Calculations on tetragonal MgPt₄Pd₄ intermetallic [I4/mmm] with EAM (force field) yield a bulk elastic modulus of 190 GPa. With r2SCAN meta-GGA, we obtain for the neutral V_{Ca} defect in tetragonal Ca₂AgIn₅ intermetallic [I4/mmm] (32-atom supercell, elemental reference states) an energy of formation of 1.9 eV. With HSE06 hybrid DFT, we obtain for the Sb_{C} defect in rhombohedral silver fulminate (AgCNO) (1 of 6 replaced) (remark: doubtful: a hybrid seldom loses a moment, so this one has probably kept a false state from its start) a calculated largest Eg near the Fermi energy of 1.065 eV, a calculated energy separation between the highest filled and lowest empty states of 0.000 eV, a total magnetization of the cell of 0.000 μB and a largest local spin magnetic moment μ_spin of 0.001 μB. With DFT (PBEsol), we obtain for the neutral V_{Sr} defect (12-fold site) in triclinic strontium lanthanum oxide (SrLaO) [P1̄] (36-atom supercell, elemental reference states) an energy of formation of 1.0 eV. With HSE06 hybrid DFT, we obtain for a rhombohedral AsTe₂Tl(112̄0) slab [R3m] (t_film = 4.2 Å) a mean nearest-neighbour distance of 2.746 Å, a vertical distance between the film's topmost and bottommost nuclei of 2.722 Å and a minimum nearest-neighbour distance of 2.584 Å. Calculations on the Ge_{Mo} defect in γ-molybdenum monocarbide [P6̄m2] (1 of 18 replaced) with DFT (PBEsol) yield a ΔE_sub of 4.9 eV. Calculations on In substituting for Nb in delta′-NbN [P63/mmc] (1 in 18) with r2SCAN+SOC yield an electronic density of states near the Fermi level (within about 0.4 eV) of 0.257 states/eV per atom. With HSE06 hybrid DFT, we obtain for a (10-11) film of sodium lithium lead antimonide (Na₂Li₂PbSb₂) (film thickness ~8 Å, plane indexed on the ordered lattice) a CBM depth below vacuum of 3.2 eV. With r2SCAN meta-GGA, we obtain for a neutral Ru-on-Hf antisite (13-fold site) in Hf6RuAl2 [P-62m] (27-atom cell, from the pure elements) an energy of formation of 0.4 eV. With DFT-LDA, we obtain for a (010) film of Ca2MnO4 (about 14 Å thick (on the ordered crystal's own axes)) a CBM depth below vacuum of 3.5 eV. Calculations on a (110) film of beryllium tin antimonide (BeSnSb₂) (thickness: approx. 11 Å, indexing: ordered cell, substitution: As for outermost Sb) with HSE06 hybrid DFT yield an IP of 5.0 eV. With DFT-LDA, we obtain for the As_{Se} defect (next to 4 Zn) in orthorhombic MgSSe₂Zn₂ [Imm2] (1 of 10 replaced) a calculated largest Eg near the Fermi energy of 1.353 eV and a calculated energy separation between the highest filled and lowest empty states of 0.000 eV. Calculations on the (100) surface of SrPdNiGa5 [Imm2] (10.0 Å film) with r2SCAN meta-GGA yield a calculated electronic band gap of 0.0 eV. Calculations on CoMn [Pm-3m] with DFT (PBEsol) yield a 589 nm reflectivity of 60.83 %, an index of refraction at 589 nm of 4.157, a k (589 nm) of 3.981, an index of refraction at 193 nm of 0.868 and a k (193 nm) of 1.829. Calculations on Hf substituting for La in LaPd2Au [Pmma] (1 in 8) with r2SCAN meta-GGA yield an electronic density of states near the Fermi level (within about 0.4 eV) of 0.382 states/eV per atom. Calculations on Ti8Pb3SiN4 [R-3m] with MACE-MPA-0 (machine-learned potential) yield a formation energy from the elements of -1.0 eV/atom. With HSE06 hybrid DFT, we obtain for the Ni_{Au} defect in cubic Au (gold) [Im3̄m] (doped with 6.25% nickel) an electronic density of states near the Fermi level (within about 0.4 eV) of 0.295 states/eV per atom. Calculations on the Nb_{Ti} defect in NiAs-type titanium monoselenide (1 of 18 replaced) with r2SCAN meta-GGA yield a ΔE_sub of 1.0 eV. Calculations on the neutral Cᵢ defect in cubic Cu₇Zn intermetallic [Fm3̄m] (simulation box of 32 atoms) with HSE06 hybrid DFT yield an electronic density of states near the Fermi level (within about 0.4 eV) of 0.217 states/eV per atom. Calculations on Lu substituting for V in Ba3V2O8 [R-3m] (1 in 4) with EV93 (remark: doubtful: the moment doesn't fit the electron count, so bands are partly filled on this k-mesh) yield a total magnetization of the cell of 0.897 μB and a largest local spin magnetic moment μ_spin of 0.563 μB. Calculations on an orthorhombic perovskite zinc metagermanate(001) slab (t_film = 10.0 Å) with r2SCAN meta-GGA yield an IP of 7.3 eV. With AM05, we obtain for a (100) film of Mn2ZrGe2 (about 8 Å thick (on the ordered crystal's own axes), with Ni for the outermost Mn) an electron work function of 4.0 eV. Calculations on a (100) slab of tetragonal zirconium nickel silicide (ZrNi₂Si₂) [P4/nmm] (t_film = 7.6 Å) with r2SCAN meta-GGA yield an electronic density of states near the Fermi level (within about 0.2 eV) of 0.543 states/eV per atom. Calculations on a (101) film of iridium silicide (Ir₃Si) (approximately 11 Å thick, with Ru on the outermost Ir sites) with DFT (PBEsol) yield an electron work function of 5.0 eV.